Compound	Symmetry	System	Theory	Remark	Result
SrPbH<sub>6</sub>	R-3	-	r²SCAN-L	-	N(E) within ~0.4 eV of E<sub>F</sub> 0.107 states/eV per atom
Mg<sub>2</sub>Au<sub>9</sub>Zn	P4/mmm	gallium-on-gold substitution (Ga<sub>Au</sub>) (site 1 of 4), 1-in-18 replacement	r²SCAN+SOC	doubtful	N(E) within ~0.4 eV of E<sub>F</sub> 0.295 states/eV per atom
ordered Hf<sub>0.5</sub>Ti<sub>0.5</sub>Te	P-62m	-	PBEsol	-	N(E) within ~0.4 eV of E<sub>F</sub> 0.372 states/eV per atom; E<sub>mix</sub> (ref. TiTe and HfTe, both P-6m2) 19.18 meV/atom
ordered Ti<sub>5</sub>Al<sub>0.5</sub>Ga<sub>0.5</sub>	C2/m	-	OFR2	-	N(E) within ~0.4 eV of E<sub>F</sub> 1.257 states/eV per atom
SnSb3Te6	-	I substituting for Te (site 3 of 6) in a sheet, 1 in 12	r²SCAN+D3(BJ)-ATM	doubtful	N(E) within ~0.4 eV of E<sub>F</sub> 0.329 states/eV per atom
V<sub>2</sub>MoAu	P4/mmm	-	HSE06	-	N(E) within ~0.4 eV of E<sub>F</sub> 0.815 states/eV per atom
Sr<sub>2</sub>CuSi	R3m	neutral silicon vacancy (V<sub>Si</sub>), supercell of 28 atoms	PBEsol	-	N(E) within ~0.4 eV of E<sub>F</sub> 0.705 states/eV per atom
Pt7Cu5	Pmm2	Co substituting for Pt (site 5 of 5), 14.3% Co	PBEsol	-	N(E) within ~0.4 eV of E<sub>F</sub> 0.809 states/eV per atom; spin polarization around the Fermi energy -26.48 %; net spin magnetic moment per cell 2.404 Bohr magnetons; largest on-site spin moment 1.873 Bohr magnetons
TiTa<sub>2</sub>B<sub>4</sub>	Immm	tungsten-on-tantalum substitution (W<sub>Ta</sub>), 1-in-10 replacement	r²SCAN+SOC	-	N(E) within ~0.4 eV of E<sub>F</sub> 0.206 states/eV per atom
Ba<sub>2</sub>Zn<sub>4</sub>AlSn<sub>3</sub>	P-4m2	neutral aluminum on the zinc site (Al<sub>Zn</sub>) (site 2 of 3), supercell of 30 atoms	r²SCAN+SOC	-	N(E) within ~0.4 eV of E<sub>F</sub> 0.262 states/eV per atom
BaAgPdZn<sub>2</sub>	F222	-	HISS	-	N(E) within ~0.4 eV of E<sub>F</sub> 0.373 states/eV per atom
WTi<sub>2</sub>SnS<sub>8</sub>	C2/m	neutral tungsten self-interstitial (W<sub>i</sub>), supercell of 36 atoms	r²SCAN+SOC	-	N(E) within ~0.4 eV of E<sub>F</sub> 0.319 states/eV per atom
Mg<sub>3</sub>Zr<sub>3</sub>Sc	Cmcm	-	r2SCAN	-	N(E) within ~0.4 eV of E<sub>F</sub> 0.677 states/eV per atom; E<sub>mix</sub> (ref. Mg<sub>3</sub>Zr<sub>4</sub> and Mg<sub>3</sub>Sc<sub>4</sub>, both I4/mmm) -15.87 meV/atom
Hf<sub>6</sub>FeGe<sub>2</sub>	P31m	neutral hafnium self-interstitial (Hf<sub>i</sub>), supercell of 27 atoms	r2SCAN	-	N(E) within ~0.4 eV of E<sub>F</sub> 0.772 states/eV per atom
TaW8	I4/mmm	-	LDA	doubtful	N(E) within ~0.4 eV of E<sub>F</sub> 0.469 states/eV per atom
Ag2Nb2Se5S	Amm2	-	PBEsol	-	N(E) within ~0.4 eV of E<sub>F</sub> 0.205 states/eV per atom; E<sub>mix</sub> (ref. AgNbSe<sub>3</sub> and AgNbS<sub>3</sub>, both Cmcm) -2.995 meV/atom
Ti<sub>3</sub>Ir<sub>2</sub>NiGa<sub>3</sub>	P-62m	-	PBEsol	-	N(E) within ~0.4 eV of E<sub>F</sub> 0.489 states/eV per atom; Hill-averaged shear modulus G<sub>H</sub> 93.22 GPa; Hill-averaged Young's modulus 240.3 GPa; c<sub>11</sub> 325.2 GPa; c<sub>12</sub> 143.3 GPa; c<sub>13</sub> 127.8 GPa
SrLaAuIn	F-43m	calcium-on-lanthanum substitution (Ca<sub>La</sub>), 1-in-8 replacement	HSE06	-	N(E) within ~0.4 eV of E<sub>F</sub> 0.570 states/eV per atom
ScTaGa	P4/nmm	-	r2SCAN	-	N(E) within ~0.4 eV of E<sub>F</sub> 0.555 states/eV per atom
ordered NbS<sub>0.5</sub>Se<sub>1.5</sub>	P-6m2	neutral sulfur on the selenium site (S<sub>Se</sub>) (site 3 of 3), supercell of 36 atoms	r²SCAN+D3(BJ)	-	N(E) within ~0.4 eV of E<sub>F</sub> 0.708 states/eV per atom
Ba<sub>2</sub>Ag<sub>4</sub>Ga<sub>3</sub>Al	C222	neutral silver vacancy (V<sub>Ag</sub>) (site 1 of 3), supercell of 30 atoms	HSE06	-	N(E) within ~0.4 eV of E<sub>F</sub> 0.500 states/eV per atom
Ru17PtRh6	C2	-	HSE06	-	N(E) within ~0.4 eV of E<sub>F</sub> 0.742 states/eV per atom
Ba<sub>4</sub>Ca<sub>5</sub>	I4/mmm	yttrium-on-barium substitution (Y<sub>Ba</sub>), 1-in-12 replacement	HSE06	-	N(E) within ~0.4 eV of E<sub>F</sub> 1.224 states/eV per atom
Au4InSn5	C2/m	-	HSE06	-	N(E) within ~0.4 eV of E<sub>F</sub> 0.330 states/eV per atom
SrCuGaSi<sub>2</sub>	I-4m2	neutral copper on the silicon site (Cu<sub>Si</sub>), supercell of 25 atoms	HISS	-	N(E) within ~0.4 eV of E<sub>F</sub> 0.167 states/eV per atom
CsCl-type TmCd	-	-	r2SCAN	-	N(E) within ~0.4 eV of E<sub>F</sub> 2.425 states/eV per atom; spin polarization around the Fermi energy -77.49 %; largest on-site spin moment 1.476 Bohr magnetons
LaIr<sub>2</sub>B<sub>2</sub>N	I4/mmm	phosphorus-on-nitrogen substitution (P<sub>N</sub>), 1-in-5 replacement	BEEF-vdW	-	N(E) within ~0.4 eV of E<sub>F</sub> 0.165 states/eV per atom
Y<sub>3</sub>Zr<sub>2</sub>N<sub>4</sub>	P-3m1	neutral zirconium vacancy (V<sub>Zr</sub>), supercell of 36 atoms	HSE06	-	N(E) within ~0.4 eV of E<sub>F</sub> 0.344 states/eV per atom
Ca<sub>2</sub>InBi<sub>5</sub>	I4/mmm	neutral calcium on the indium site (Ca<sub>In</sub>), supercell of 32 atoms	PBEsol	-	N(E) within ~0.4 eV of E<sub>F</sub> 0.505 states/eV per atom
Ta<sub>2</sub>V<sub>3</sub>W	R-3m	-	rev-vdW-DF2	-	N(E) within ~0.4 eV of E<sub>F</sub> 0.759 states/eV per atom
NiTi	Pnma	molybdenum-on-titanium substitution (Mo<sub>Ti</sub>), 1-in-16 replacement	r²SCAN+SOC	-	N(E) within ~0.4 eV of E<sub>F</sub> 0.886 states/eV per atom
TaRh	Pmma	-	HSE06	-	N(E) within ~0.4 eV of E<sub>F</sub> 0.639 states/eV per atom